Simulation summary

SnAs$_2$Se$_4$ [Cmcm] | r2SCAN + spin-orbit coupling | r2SCAN band gap with spin-orbit coupling 0.00 eV
lutetium tungsten oxide (Lu$_6$WO$_{12}$) [R$\bar{3}$] | r2SCAN meta-GGA | effective mass of holes in the a–b plane 2.9 mₑ | hole effective mass along the c axis 8.2 mₑ
Y-Pt-Ga compound YPtGa$_6$ [P4/mmm] | r2SCAN meta-GGA | maximum ρλ over the transport axes 25.3 ×10⁻¹⁶ Ω m²
lead bismuth platinum iodide (PbBi$_6$PtI$_{12}$) [R$\bar{3}$] | r2SCAN+rVV10 | linear pressure coefficient of E$_g$ -54.2 meV/GPa | calculated band gap volume deformation potential 0.77 eV | calculated logarithmic volume derivative of the minimum direct bandgap 0.97 eV | bulk modulus under hydrostatic loading 14.2 GPa
Ba2Mg6ZnAl [R-3m] | r2SCAN meta-GGA | lightness (L*) 85 | CIELAB a* 1 | CIELAB b* (+ yellow, − blue) 0.00 | C* 1
Sr-Zn-Ga compound Sr$_4$ZnGa$_2$ [I4/mmm] | r2SCAN meta-GGA | volume dependence of the magnetic moment, ∂ln m/∂ln V 3.29 | bulk modulus under hydrostatic loading 26.0 GPa
Cu-Au-Ga compound Cu$_8$Au$_4$Ga [Pmm2] | r2SCAN meta-GGA | free-carrier plasma energy without interband screening 5.78 eV | lowest unscreened intraband plasma energy over electric-field directions 5.14 eV | −ε′/ε″ (633 nm) 1.2 | solar absorptance at zero transmittance 23 % | luminous transmittance of a 10 nm thick film 34 % | bandwidth of hyperbolic dispersion 0.00 eV
potassium plumbite (K$_2$PbO$_2$) [P$\bar{1}$] | HSE06 hybrid DFT | calculated E$_g$ (direct) 2.73 eV | bandgap calculated with spin–orbit coupling (SOC) 2.72 eV | calculated smallest direct gap including spin–orbit coupling (SOC) 2.72 eV
Ta-Pt-Cu compound TaPt$_2$Cu$_2$ [C2/m] | r2SCAN meta-GGA | average interband ε₂ between 800 and 2500 nm 24
tantalum niobium vanadium telluride (TaNb$_2$VTe$_8$) [R3m] | r2SCAN+rVV10 (remark: metallic, and in good metals electrons carry most of the heat) | Pugh's ductility index (B/G) 1.51 | v$_l$ 2.97 km/s | transverse sound velocity 1.76 km/s | v$_m$ 1.95 km/s | Θ$_D$ 193 K | minimum lattice thermal conductivity 0.40 W/(m K)
V-Ni-Ir compound V$_3$NiIr$_2$ [Cmmm] | r2SCAN meta-GGA | optical reflectivity R at 450 nm 64 % | optical reflectivity R at 550 nm 64 % | optical reflectivity R at 633 nm 63 % | optical reflectivity R at 650 nm 62 %
C$_{12}$H$_{12}$Br$_4$O$_2$ [C2/c] | r2SCAN+rVV10 | mean net atomic charge of C from Bader analysis 0.17 e | mean net atomic charge of H from Bader analysis 0.05 e | mean net atomic charge of O from Bader analysis -1.10 e | mean net atomic charge of Br from Bader analysis -0.12 e
Ba-Cu-Sn compound BaCu$_2$Sn$_2$ [P4/nmm] | r2SCAN meta-GGA | mean atomic volume 23.5 Å³/atom
francium vanadium sulfide (Fr$_4$VS$_4$) [P4$_2$/nmc] | r2SCAN + spin-orbit coupling | m$_{orb}$(V) for M ∥ c -0.007 Bohr magnetons | m$_L$(V) with spins along the a direction -0.028 Bohr magnetons
Y-Rh-Ga compound Y$_3$Rh$_3$Ga$_8$ [Immm] | r2SCAN meta-GGA | incompressibility 105 GPa
Ca2AgAu3Ge4 [P-4m2] | r2SCAN meta-GGA | distance between the nearest gold and germanium atoms 2.48 Å | distance between the nearest silver and germanium atoms 2.63 Å | distance between the nearest calcium and germanium atoms 3.28 Å
La-Y-Cu compound La$_4$YCu$_5$ [P4/mmm] | r2SCAN meta-GGA | 5d orbital population per La atom (occupied states) 2.4 | occupied La 5d band centre relative to E$_F$ -1.88 eV | 4f orbital population per La atom (occupied states) 0.2 | occupied La 4f band centre relative to E$_F$ -1.43 eV | 4d orbital population per Y atom (occupied states) 2.2 | occupied Y 4d band centre relative to E$_F$ -1.97 eV
Zr-Ti-Ni compound Zr$_2$TiNi$_2$ [P4/mbm] | r2SCAN meta-GGA | Zr 4d partial density of states at the Fermi level per eV per Zr atom 0.90 | Ti 3d partial density of states at the Fermi level per eV per Ti atom 1.63 | Ni 3d partial density of states at the Fermi level per eV per Ni atom 0.38
yttrium ruthenium zinc boride (YRu$_2$Zn$_2$B) [P4/mmm] | r2SCAN meta-GGA | maximum ρλ over the transport axes 19.0 ×10⁻¹⁶ Ω m²
Ba2Sc2Bi2P [I4/mmm] | r2SCAN+rVV10 | elastic shear modulus 26.8 GPa | elastic modulus (E) 66.9 GPa | Poisson's ratio 0.25 | density 6.04 g cm⁻³ | bulk modulus under hydrostatic loading 43.3 GPa | A$_U$ 1.7
Hf2Se3S [Pmn21] | r2SCAN+rVV10 | incompressibility 35 GPa
TiCu2 [I4/mmm] | r2SCAN meta-GGA | EFG V$_{zz}$ (Ti) 2.40 ×10²¹ V/m² | asymmetry parameter of the electric field gradient at Ti 0.00 | magnitude of e²qQ/h at the Ti site 14.3 MHz | highest zero-field quadrupole resonance frequency of the Ti nuclei 3.07 MHz | EFG V$_{zz}$ (Cu) 0.96 ×10²¹ V/m² | asymmetry parameter of the electric field gradient at Cu 0.00
Li$_4$V$_2$H$_3$P$_4$O$_{16}$ [P1] | HSE06 hybrid DFT | calculated E$_g$ (direct) 0.41 eV
lithium strontium thorium chloride (Li$_2$SrThCl$_8$) [P2/m] | r2SCAN+rVV10 | distance between the nearest lithium and chlorine atoms 2.38 Å | distance between the nearest thorium and chlorine atoms 2.64 Å | distance between the nearest strontium and chlorine atoms 2.80 Å